pyridine adsorbed on bare Cu(111), coverage 1.14 per nm², intact by vdW-DF2 → shortest bond length between an N atom of the adsorbate and an Cu atom of the surface 2.20 Å